Computed values

Gd2Fe12P7 (Pm) | DFT-r2SCAN | mean atoms-in-molecules (AIM) charge on Gd: 1.52 e | mean atoms-in-molecules (AIM) charge on Fe: 0.40 e | mean atoms-in-molecules (AIM) charge on P: -1.11 e
Fr₂NaAsF₆ (Fm3̄m) | DFT-r2SCAN | ΔEf: -2.64 eV/atom
Sr-Ag-Ga-Al compound SrAgGa₂Al (I4̄m2) | DFT-r2SCAN | mean interband ε″ (800–2500 nm): 19
LaMgIn2 (Cmcm) | DFT-r2SCAN | absorption cross section per unit volume of a small sphere in water from 400 to 700 nm: 14 μm²/μm³ | absorption cross section per unit volume of a small sphere in water from 700 to 1350 nm: 4.5 μm²/μm³
Ag₂AsPSe₄ (P1) | r2SCAN+rVV10 shifted to the HSE06 gap | refractive index at 589 nm in a direction 49° from the a axis: 3.03 | refractive index (589 nm, 28° from c): 3.34 | refractive index at 589 nm in a direction 47° from the a axis: 3.52
Sr-Ni-Ir-Sn compound Sr₂NiIr₃Sn₄ (P4̄m2) | DFT-r2SCAN | optical reflectivity R at 450 nm: 49 % | optical reflectivity R at 550 nm: 56 % | optical reflectivity R at 633 nm: 58 % | optical reflectivity R at 650 nm: 58 %
Rb₂CdCl₃F (Immm) | r2SCAN+rVV10 | electron effective mass along b: 0.40 mₑ | conduction-band effective mass along a: 0.53 mₑ | electron effective mass along c: 0.55 mₑ
calcium magnesium silicide (CaMgSi) (P4/nmm) | DFT-r2SCAN | electron effective mass in the ab plane: 0.24 mₑ | electron effective mass along c: 0.98 mₑ